Calculated properties

crystal  space group  functional  E<sub>f</sub> [eV atom⁻¹]
cubic nickel arsenide Ni<sub>2</sub>As  Fm-3m  AM05  -0.18